Simulation summary

Formula	Symmetry	System	Method	Remark	Result
gas-phase reaction [InI3]2 → 2 InI3	-	-	r²SCAN-D4//PBE0-D3(BJ)	-	heat of dissociation at 298 K 92.8 kJ/mol
wurtzite Al0.67Sc0.33N alloyed with Ti at 4.17% of the metal sites and C at 4.17% of the non-metal sites	-	stress-free, one quasi-random Al30Sc16Ti2C2N46 cell	r²SCAN	the same calculation in r2SCAN+rVV10 missed its lab check	ordinary component of the high-frequency dielectric tensor, E ⊥ c 5.25; ε∞ (E ∥ c) 5.51
AlMe2Cl adsorbed on AlN(0001), with three F for every four top Al atoms	-	coverage 1.00 per nm², intact	rev-vdW-DF2//r²SCAN+rVV10	not checked against measurements; the slab has an unscreened polarization field; counts from the monomer, though the vapour can be largely dimers; at best metastable, as a reacted form is lower in r2SCAN+rVV10; a bond of the surface opens	adsorption energy, negative when adsorption is favourable -2.81 eV
hafnium nitride	Fm-3m, No. 225	in shear on (001) along [110], other stresses relaxed	r²SCAN	not checked against measurements	engineering shear strain γm corresponding to the stress maximum 28 %
gas-phase dissociative ionization e⁻ + Hf(NH2)2(NMe2)2 → Hf(NH2)(NMe2)2⁺ + NH2 + 2 e⁻	-	-	B2GP-PLYP-D3(BJ)//ωB97X-D3(BJ)	not checked against measurements	Eth (thermochemical, 0 K) 9.96 eV
hydrogenated amorphous silicon carbon nitride (SiCN:H) with 39 at.% H (model composition Si36N22C28H54)	-	reaction Si-N + CH3OH → Si-OCH3 + H-N of one molecule with one Si-N bond, at one 1.76 Å bond picked as typical, with the attacked Si bonded to 4 N, and the leaving N to 1 H and 2 Si at angles of 112° and 113° to the bond	rev-vdW-DF2 on r²SCAN+rVV10 geometries	the same calculation in r2SCAN+rVV10 missed its lab check on reaction energies; the glass is a bond-switching model; other bonds change too	overall reaction energy from the free gas molecule and guest-free glass to the product (negative if downhill) 1.22 eV
Zr2Ni2Sn	P4/mbm	r2SCAN structure	GGA-PBEsol	-	ballistic conductance per unit area across the (001) plane 0.714 ×10¹⁵ S/m²; ballistic conductance per unit area across the (100) plane 0.314 ×10¹⁵ S/m²; ballistic conductance per unit area across the (110) plane 0.300 ×10¹⁵ S/m²; ballistic conductance per unit area across the (101) plane 0.655 ×10¹⁵ S/m²; ballistic conductance per unit area across the (111) plane 0.610 ×10¹⁵ S/m²
reaction Rh(acac)(cod)* → Rh(acac)* + cod* on Rh(111) precovered with 3.8 NH per nm²	-	1.57 nm² cell, acac: acetylacetonate, cod: 1,5-cyclooctadiene	optB88-vdW//rev-vdW-DF2	the same calculation in rev-vdW-DF2 missed its lab check on clean surfaces' barriers; the clean surface's value is doubtful; DFT didn't follow the whole path	coverage-induced shift of the transition-state energy from its clean-surface value, both relative to the gas phase 1.14 eV
the gas-phase reaction Mg(SiH3)2 → Mg(SiH3) + SiH3	-	-	PBE0-D3(BJ)	not checked against measurements	reaction enthalpy for bond cleavage at 298 K 234.3 kJ/mol; ΔS of reaction at T = 298 K and p = 1 bar 136 J/(mol K)
reaction cyclo[CH2CH2CH2CH2CH2]* → cyclo[CH2CH2CH2CH2CH]* + H* on Si-terminated TiSi(210) (axes b < c < a)	-	-	RPBE//rev-vdW-DF2	the reactant is unbound in this method, so this means little	activation energy from the adsorbed reactant 1.31 eV
methylated a-SiO2 (SiOCH model) with 2.8 Si-CH3 and 1.4 OH per nm²	-	butanethiol adsorbed, 1.45 nm² cell	r²SCAN+rVV10	not checked against measurements; one patch of a glass that a learned potential made; the slab may have a lower form	molecular adsorption energy (negative if bound) -0.76 eV
amorphous In-Ga-Zn oxide (In:Ga:Zn = 2:2:1)	-	O atom (bonded to 1 Ga and 2 Zn; 3.76 Å from the defect) at interstitial H (charge +1; as a hydroxyl; nearest metals Zn at 2.4 Å, In at 2.4 Å, Zn at 2.6 Å, Ga at 2.7 Å and Zn at 2.9 Å)	LAK on r²SCAN geometries	such values missed their lab check; a learned potential made the glass	oxygen-17 quadrupolar coupling C_Q 2.87 MHz
gaseous SiOBr2	-	name: dibromooxosilicon	ωB97M-V without VV10//ωB97X-D3(BJ)	not checked against measurements	isotropic static electronic polarizability 10.2 Å3
unrelaxed (coherent) Si0.5Ge0.5(001)-(2×1) layer with the in-plane lattice of Si, −2.0% strain, Cl-terminated surface	-	reaction SiH4(g) + Cl* → H* + SiH3Cl(g) (exchange with a surface group; the two bonds swap partners) at a surface Si atom, 2.36 nm² cell	r²SCAN+rVV10	one random arrangement of the alloy	length of the newly formed H-Si bond in the product 1.49 angstrom
the gas-phase abstraction RhCl3 + CH3 → RhCl2 + CH3Cl	-	-	ωB97X-D3(BJ)	-	first product's Hirshfeld charge on rhodium 0.49 e; r_C–Cl (new bond in product 2) 1.77 angstrom; Mayer bond order (MBO) of the newly formed C–Cl bond in the second product 0.97; net charge on C in the second product from Hirshfeld population analysis -0.08 e
Nb(110) with 3.3×10¹⁴ cm⁻² Cl adsorbed on the terrace	-	etch step *NbCl2 + *Cl → NbCl3(g) (the Nb is an adatom, and takes Cl from the terrace), 1.23 nm² cell	RPBE//r²SCAN+rVV10	not checked against measurements; the open-shell product is less sure	effective activation energy Ea,eff (largest uphill climb from any state to a later one, desorption included) 3.35 eV
copper	Fm-3m, No. 225	migration of a substitutional Mg impurity atom into a neighboring V_Cu, 2.53 Å jump with fractional vector 0, 0.5, 0.5	LAK + a wind-force scattering model	the same calculation in r2SCAN missed its lab check; the calculated sign isn't robust	K (= Z*w·ρ, j ∥ jump direction, negative along the electron flow) -18 micro-ohm cm
monoclinic HfO2(-111) fluorinated to 18.3 F atoms/nm²	-	C atom (in C2H6In; bonded to 3 H and In; one of 2 alike) of reacted InMe3 (split into C2H6In (on F) and CH3 (on Hf)), coverage 0.76 per nm²	HSE06 ΔSCF on r²SCAN+rVV10 geometries	not checked against measurements; the surface is metastable, as it has a lower form; other products may be lower	C 1s core-level shift (CLS) referenced to C with 3 H and one In as bonded neighbors in the free TMIn molecule 1.15 eV
a-Ga-Zn-O (cation ratio Ga:Zn = 1:5)	-	Zn atom (bonded to 5 O; 3.62 Å from the defect) at an O vacancy holding one H (charge -1; as H on metal; the missing O was bonded to 4 Zn; nearest metals Zn at 1.7 Å, Zn at 2.1 Å, Zn at 2.2 Å, Zn at 2.7 Å and Ga at 3.1 Å)	LAK on r²SCAN geometries	such values missed their lab check; a learned potential made the glass; it may ionize in a larger cell; metals trap two of the electrons, and in HSE06 such forms are almost never as stable as charge +1; the sign means little, as η is near 1	⁶⁷Zn NQCC (C_Q) 21.5 MHz
0.5 ML O(3-fold hollow)/Mo(110)-(2×1)	-	surface Mo atom (bonded to 2 O and 10 Mo, and to O of the adsorbate; 1.1 Å below the adsorbate-free surface's top heavy atom) beside intact adsorbed RuCpEt(CO)2, coverage 0.89 per nm²	r²SCAN on r²SCAN+rVV10 geometries	-	Mo Bader charge (ground state) 0.75 e; final-state partial charge on Mo from Bader analysis, including the charge of the core hole 0.29 e
Pca21 Al:HfO2 (6.25% Al on the cation sublattice, 1.56% compensating V_O on the O sublattice, dopants filling adjacent (001) cation planes in sequence)	-	stress-free, Hf30Al2O63 cell	HSE	not checked against measurements	tr(ε∞)/3 4.32
the gas-phase dissociative ionization e⁻ + SiHFI2 → SiFI2⁺ + H + 2 e⁻	-	-	B2GP-PLYP-D3(BJ)//ωB97X-D3(BJ)	not checked against measurements	Eth (thermochemical, 0 K) 11.13 eV
yttrium tetraboride	P4/mbm, No. 127	r2SCAN structure	r²SCAN + Boltzmann transport with a constant mean free path	this method missed its lab check; the bands' parts of the mean Hall coefficient nearly cancel, so unequal scattering could change even its sign; so anisotropic that a polycrystal's value can lie far from the mean	apparent carrier concentration from the magnitude of the mean Hall coefficient at 295 K 1.01 ×10²² cm⁻³; 295 K Hall mobility per nm of MFP 2.03 cm² V⁻¹ s⁻¹
amorphous InGaZnO4	-	Zn atom (neighbours O at 1.92, 2.00 and 2.08 Å; H at 1.69 Å; nearest metal Ga at 2.99 Å; 1.69 Å from the defect) at an O vacancy holding two H (charge 0; as two H on metals; the missing O was bonded to 1 Ga and 2 Zn; nearest metals Zn at 1.5 Å, Zn at 2.7 Å, Zn at 2.8 Å, Zn at 3.5 Å and Ga at 3.5 Å)	HSE06 on r²SCAN geometries	such values missed their lab check; a learned potential made the glass; the structure isn't a minimum in HSE06; includes a lasting rearrangement of the glass	⁶⁷Zn NQCC (C_Q) 20.6 MHz; electric field gradient asymmetry parameter 0.56